Simulation summary

At the r2SCAN meta-GGA level, CaGa4S7 in Pmn21 shows a Pugh's ductility index (B/G) of 1.32, a longitudinal wave velocity of 3.83 km/s, a transverse wave speed cT of 2.35 km/s, an average sound velocity of 2.59 km/s, a ΘD of 268 K and a glass limit of κ_lat of 0.57 W/(m K).
According to r2SCAN meta-GGA, Co1 Cu1 Pd1 S4 in Imma, no. 74 has an average Cu Bader charge of 0.60 e, an average Co Bader charge of 0.83 e, an average Pd Bader charge of 0.59 e and an average S Bader charge of -0.51 e.
According to r2SCAN meta-GGA, Br2 Cu2 S1 in C2/m, no. 12 has a reflectivity at 450 nm of 14 %, a reflectivity at 550 nm of 9 %, a reflectivity at 633 nm of 10 % and a reflectivity at 650 nm of 10 %.
According to r2SCAN+rVV10, SeIBr in Cm has a ΔHf of -0.04 eV atom⁻¹.
At the HSE06 hybrid DFT level, I1 La2 O8 Tl1 in C2/m, no. 12 shows a calculated minimum direct band gap of 3.12 eV, a calculated band gap including spin-orbit coupling of 3.14 eV and a calculated minimum direct band gap with spin-orbit coupling of 3.14 eV.
At the r2SCAN+rVV10 shifted to the HSE06 gap level, Br4 I2 Os1 Rb2 in Fmmm, no. 69 shows a calculated energy difference ΔE (absorption onset minus band gap) of 0.96 eV, a direct-transition absorption onset at α = 10 × 10⁴ cm⁻¹ of 2.29 eV, an optical absorption coefficient for vertical transitions at a wavelength of 589 nm of 0.52 per μm and an ideal solar cell efficiency for a 0.5 μm thick absorber with direct absorption only of 11.3 %.
At the r2SCAN meta-GGA level, Ru2 Sn1 Ti1 in P4/mmm, no. 123 shows a N(EF) with SOC of 0.02 per eV per atom.
According to r2SCAN meta-GGA, Ag1 Bi1 F5 in C2/c, no. 15 has an average atomic basin volume of silver from Bader analysis of 16.4 Å³, an average atomic basin volume of bismuth from Bader analysis of 17.4 Å³ and an average atomic basin volume of fluorine from Bader analysis of 17.1 Å³.